1. shorted parallel-plate capacitor made of (0001)-oriented WZ Al0.67Sc0.33N and (001)-oriented, ruthenium-terminated RuAl electrodes, 8 cation planes thick, ordered alloy with zigzag chains of the rarer cation, CsCl-type RuAl strained to fit the film, abrupt single-domain model, polarized from bottom to top, with one N moved from the film's outermost layer into the electrode at the bottom interface, one per 83 Å², neutral cell: spin-polarized r2SCAN+rVV10 on geometries relaxed without spin (remark: not checked against measurements; the electrode is strained by up to 5.5%) E(N moved into electrode) − E(N on its original site) 2.03 eV
2. Rh(111)/w-Al0.67Sc0.33N(0001)/Rh(111) capacitor in short circuit, 8 cation planes thick, ordered alloy with zigzag chains of the rarer cation, fcc Rh strained to fit the film, abrupt single-domain model, polarized from bottom to top, with one N moved from the film's outermost layer into the electrode at the top interface, one per 83 Å², neutral cell: r2SCAN+rVV10 (remark: not checked against measurements) E(N moved into electrode) − E(N on its original site) 2.76 eV, Bader electron transfer from the defect to the bottom electrode atoms 0.06, excess Bader electron count due to the defect, summed over the top electrode's own atoms 0.66, Bader charge on the moved N atom -0.73 e, distance of the displaced N past the first metallic plane of the electrode 1.29 angstrom
3. a shorted capacitor of wurtzite Al0.67Sc0.33N (0001) between Rh-ended RhAl(001) electrodes, 8 cation planes thick, ordered alloy with zigzag chains of the rarer cation, CsCl-type RhAl strained to fit the film, abrupt single-domain model, polarized from bottom to top, with one N moved from the film's outermost layer into the electrode at the bottom interface, one per 83 Å², neutral cell: LDA on r2SCAN+rVV10 geometries (remark: not checked against measurements; the electrode is strained by up to 5.3%) E(N moved into electrode) − E(N on its original site) 3.25 eV
4. a shorted capacitor of wurtzite AlN (0001) between IrAl(110) electrodes, 8 cation planes thick, CsCl-type IrAl strained to fit the film, abrupt single-domain model, polarized from bottom to top, with one N moved from the film's outermost layer into the electrode at the bottom interface, one per 83 Å², neutral cell: PBEsol on r2SCAN+rVV10 geometries (remark: not checked against measurements; the electrode is strained by up to 5.8%; an electrode reconstructed; the defect may be spread over several sites) E(N moved into electrode) − E(N on its original site) 2.91 eV
5. shorted parallel-plate capacitor made of (0001)-oriented WZ Al0.67Sc0.33N and (111)-oriented, titanium-terminated TiN electrodes, 8 cation planes thick, ordered alloy with zigzag chains of the rarer cation, rock-salt TiN strained to fit the film, abrupt single-domain model, polarized from bottom to top, with one N moved from the film's outermost layer into the electrode at the top interface, one per 55 Å², neutral cell: r2SCAN+rVV10 (remark: not checked against measurements; the electrode is strained by up to 5.6%) E(N moved into electrode) − E(N on its original site) 8.46 eV, Bader electron transfer from the defect to the bottom electrode atoms -0.39, excess Bader electron count due to the defect, summed over the top electrode's own atoms -0.73, Bader charge on the moved N atom -0.99 e, distance of the displaced N past the first metallic plane of the electrode 3.17 angstrom